gold scandium oxide (Au₃ScO₆) (P1̄), C-for-O substitution (C_O), site 2i at 0.18 0.14 0.65, in equilibrium with the phases into which the crystal would decompose
functional: r²SCAN with HSE06 band edges
remark: further charges may be stable
formation energy with Fermi level in mid gap: 7.21 eV

Li2Mg2(SO4)3 (Pbcn), interstitial Mg, in the growth that favours it most
functional: r²SCAN with HSE06 band edges
remark: further charges may be stable
formation energy with Fermi level in mid gap: 3.40 eV

AgGaS2 (Pna21), S on Ga's site, in the growth that favours it most
functional: r²SCAN with HSE06 band edges
formation energy with Fermi level in mid gap: 2.09 eV

strontium aluminum niobium oxide (Sr₄AlNbO₈) (P2₁/c), Pr-for-Sr substitution (Pr_Sr), site 4e at 0.21 0.22 0.55, in the growth that favours it most
functional: r²SCAN with HSE06 band edges
remark: further charges may be stable
formation energy with Fermi level in mid gap: -1.49 eV